Simulation summary

the (101) YGeS surface (space group P4/nmm, no. 129) (film 10.3 angstroms in thickness) was studied in r2SCAN+D3(BJ), where its surface energy equals 1.1 J/m².
the (001) Pd4P surface (space group I41/a, no. 88) (film 11.1 angstroms in thickness) was studied in DFT (PBEsol), where its surface energy equals 1.8 J/m².
Lu substituting for Ti in Ba2TiO4 (space group P21/c) (1 in 4) was studied in DFT (r2SCAN), where its substitution energy equals 3.6 eV.
The point defect v_B^0 (site 1 of 2) in In2B2PAs3 (space group Cm, no. 8) (cell size N_atoms = 32) was studied in DFT (PBEsol), where its computed gap between filled and empty levels equals 0.000 eV.
Within HISS, the (100) Cu5Ni2Pt surface (space group I4/mmm, no. 139) (film 9.0 angstroms in thickness) (remark: doubtful) is found to have a density of states within about 0.2 eV of the Fermi level of 0.252 states/eV per atom.
AuCoIr10 (space group C2/m, no. 12) was studied in PET-OMat-S (machine-learned potential), where its formation energy equals 0.1 eV per atom.
Pd5NiC2 (space group C2, no. 5) was studied in DFT (r2SCAN), where its formation energy equals 0.1 eV per atom.
NbTa6 (space group R-3, no. 148) was studied in PBEsol+DMFT, where its largest lasting moment of a d shell in the paramagnet equals 0.141 μB, its largest instantaneous moment of a d shell equals 1.734 μB and its mass enhancement of the quasiparticles equals 1.017.
Within DFT (r2SCAN), the (10-10) Cr4Mo2V3 surface (space group P-3m1, no. 164) (film 7.2 angstroms in thickness) is found to have a surface energy of 3.5 J/m².
Within MACE-MPA-0 (machine-learned potential), ZnIrMnTi (space group F-43m, no. 216) is found to have a lowest optical phonon at the zone centre (negative if imaginary) of 153.4 cm⁻¹.
the (110) AgTi2Zr3 surface (space group P4/mmm, no. 123) (film 10.8 angstroms in thickness) was studied in r2SCAN+SOC, where its work function equals 3.9 eV.
Within hybrid DFT (HSE06), the (001) VNaF4 surface (space group P21/c, no. 14) (film 3.7 angstroms in thickness) is found to have a largest spin moment on one atom of 1.587 μB.